With PBEsol on rescaled RPBE geometries, we obtain for the P–vacancy complex in cobalt (space group P63/mmc) (FM, P coordinated by 12 Co) (remark: not checked against measurements) a binding energy of interstitial P to the vacancy (positive if they attract, without zero-point energy) of 5.19 eV and a binding energy of interstitial P to the vacancy (positive if they attract, with zero-point energy from RPBE) of 5.23 eV.